| crystal | case | theory | remark | ⁷⁵As NQCC [MHz] | ∫(ρ↑ − ρ↓) dV over the atom's Voronoi cell [electrons] |
|---|---|---|---|---|---|
| GaAs | H_i center, charge 0, spin 1/2, about C3v symmetry, nucleus: As with 1 H at 1.71 Å and 3 Ga at 2.42 Å, with the most spin | r2SCAN on HSE06 geometries | this charge is never the stable one | 67.0 | 0.333 |